DFT results

We ran PBEsol ΔSCF on r²SCAN+rVV10 geometries on a Mg atom (bonded to 6 C, and to N of the surface) of intact adsorbed MgCp2 on TiN(100) (clean surface) (surface coverage 0.86 nm⁻²) (remark: its lab check passed, but had no case like this; partly dissociated, with a bond stretched by over 18%; its calibration, in a metal, may not carry over) and found that its core-level Mg 2p3/2 binding energy (from the Fermi level, calibrated to one measured line) is 51.26 eV.